{"formula": "O vacancy with 2 N in place of 2 O beside it near the interface of Al2O3 on Si(001)", "case": "a-Al2O3 region, 0.2 Å from interface 1 (top face of Si(001) facing Al2O3)", "xc": "HSE06", "remark": "one site in one model; its rebonding leaves an atom further out short of a bond; this method missed its lab check", "isotropic HFCC (29Si) of the atom with the largest spin population, charge state -1 [MHz]": -265.0}
{"formula": "O_i near the interfaces of HfO2 with a SiO2 interlayer on Si(001)", "case": "0.6 Å into the Si from interface 1, the upper (001) face of Si against SiO2, bonded to 2 Si at charge 0, bonded to 2 Si at charge -2", "xc": "HSE06", "remark": "one site in one model; its rebonding leaves an atom further out short of a bond; its depth differs with its charge; this method missed its lab check", "isotropic HFCC (29Si) of the atom with the largest spin population, charge state -1 [MHz]": -260.7}
{"formula": "V_C near the polar-face nitrided SiO2–4H-SiC interface", "case": "3.2 Å into the 4H-SiC from interface 2, the C face, (000-1), of 4H-SiC against nitrided SiO2, at a site bonded to 4 Si", "xc": "HSE06", "remark": "one site in one model; involves a charge that breaks a bond of the interface's own; this method missed its lab check", "isotropic HFCC (29Si) of the atom with the largest spin population, charge state -1 [MHz]": -443.0}
{"formula": "vacant Si site near the interface between a SiO2 overlayer and Si0.75Ge0.25(001) constrained to the in-plane lattice of Si", "case": "7.8 Å from interface 1 on the Si0.75Ge0.25 side, at a site with 1 Ge and 3 Si nearest neighbours", "xc": "HSE06", "remark": "one site in one model; this method missed its lab check", "isotropic HFCC (29Si) of the atom with the largest spin population, charge state +1 [MHz]": -107.3}
{"formula": "oxygen vacancy (V_O) in the vicinity of the β-Ga2O3(-201)/amorphous SiO2 interface", "case": "3.1 Å from interface 2 in a-SiO2, coordinated by 2 Si", "xc": "HSE06", "remark": "one site in one model; this method missed its lab check", "isotropic HFCC (29Si) of the atom with the largest spin population, charge state +1 [MHz]": -1331.9}
{"formula": "near-interface Si_C defect in Al2O3/4H-SiC(0001)", "case": "distance 3.2 Å into the 4H-SiC layer from interface 2, 4H-SiC C-face (000-1) / Al2O3, site with 4 bonds to Si", "xc": "HSE06", "remark": "one site in one model; this method missed its lab check", "isotropic HFCC (29Si) of the atom with the largest spin population, charge state +1 [MHz]": -5.3}
{"formula": "an O vacancy with added H near the interface of HfO2 on Si(001)", "case": "1.1 Å into the amorphous HfO2 from interface 1, the upper (001) face of Si against HfO2", "xc": "HSE06", "remark": "one site in one model; this method missed its lab check", "isotropic HFCC (29Si) of the atom with the largest spin population, charge state 0 [MHz]": -157.7}
{"formula": "N_Si at a Si dangling-bond site backed by three Si atoms near the Si(001)/Si2N2O interface", "case": "1.0 angstroms inside the silicon from interface 2", "xc": "HSE06", "remark": "one site in one model; this method missed its lab check", "isotropic HFCC (29Si) of the atom with the largest spin population, charge state -1 [MHz]": -475.9}